Computed values

When a Ga atom (bonded to 4 O at 1.81 to 1.92 Å) (the lower in coupling of 2 such) in amorphous indium gallium zinc oxide with an atomic ratio of In:Ga:Zn = 1:4:1 (defect-free, quenched sample 3) is calculated with r2SCAN with semicore states (remark: such values missed their lab check; a learned potential made the glass), the ⁷¹Ga quadrupole coupling constant (C_Q) is -21.0 MHz.
We ran LAK on r2SCAN geometries on a Ga atom (bonded to 4 O; 2.97 Å from the defect) at an O vacancy holding one H (charge +1; as H on metal; the missing O was bonded to 2 Ga and 1 Zn; nearest metals Ga at 1.7 Å, Zn at 1.8 Å, Ga at 3.0 Å, Zn at 3.3 Å and Ga at 3.5 Å) in amorphous Ga-Zn oxide (Ga:Zn = 2:1) (remark: such values missed their lab check; a learned potential made the glass) and found that its ⁷¹Ga quadrupole coupling constant (C_Q) is 17.3 MHz.
We ran LAK on r2SCAN geometries on a Ga atom (bonded to 4 O at 1.80 to 1.94 Å) in amorphous GaZnO_x (Ga/Zn = 1/1) (defect-free, quenched sample 6) (remark: such values missed their lab check; a learned potential made the glass) and found that its ⁷¹Ga quadrupole coupling constant (C_Q) is 27.0 MHz.
When a Ga atom (bonded to 4 O; 2.96 Å from the defect) at an O vacancy holding one H (charge -1; as H on metal; the missing O was bonded to 1 In and 2 Ga; nearest metals Ga at 1.7 Å, In at 1.9 Å, Ga at 2.1 Å, Ga at 3.1 Å and Ga at 3.6 Å) in amorphous InGaO_x (In/Ga = 1/5) is calculated with LAK on r2SCAN geometries (remark: such values missed their lab check; a learned potential made the glass; metals trap two of the electrons, and in HSE06 such forms are almost never as stable as charge +1; the sign means little, as η is near 1), the ⁷¹Ga quadrupole coupling constant (C_Q) is 15.3 MHz.
When a Ga atom (with a share of the trapped electrons; neighbours O at 1.84, 1.91 and 1.97 Å; nearest metal Ga at 2.48 Å; 2.69 Å from the defect) at interstitial H (charge -1; as a hydroxyl; nearest metals Ga at 2.4 Å, Ga at 2.5 Å, Ga at 2.5 Å, Ga at 2.7 Å and Ga at 2.9 Å) in amorphous GaZnO_x (Ga/Zn = 5/1) is calculated with r2SCAN (remark: such values missed their lab check; a learned potential made the glass; metals trap two of the electrons; includes a lasting rearrangement of the glass), the ⁷¹Ga quadrupole coupling constant (C_Q) is -21.8 MHz and the asymmetry parameter η of the electric field gradient tensor is 0.31.
We ran LAK on r2SCAN geometries on a Ga atom (bonded to 4 O at 1.84 to 1.91 Å) in Ga$_{2}$O$_{3}$ in the amorphous phase (defect-free, quenched sample 7) (remark: such values missed their lab check; a learned potential made the glass) and found that its ⁷¹Ga quadrupole coupling constant (C_Q) is 18.2 MHz.
We ran r2SCAN on a Ga atom (with a share of the trapped electrons; neighbours O at 1.88, 1.96 and 2.00 Å; nearest metal In at 2.77 Å; 1.57 Å from the defect) at an O vacancy holding one H (charge -1; as H on metal; the missing O was bonded to 3 Ga; nearest metals Ga at 1.6 Å, In at 2.2 Å, Ga at 2.3 Å, Ga at 2.9 Å and Ga at 3.4 Å) in amorphous InGaO_x (In/Ga = 1/2) (remark: such values missed their lab check; a learned potential made the glass; metals trap two of the electrons, and in HSE06 such forms are almost never as stable as charge +1) and found that its ⁷¹Ga quadrupole coupling constant (C_Q) is 23.8 MHz and its asymmetry parameter η of the electric field gradient tensor is 0.62.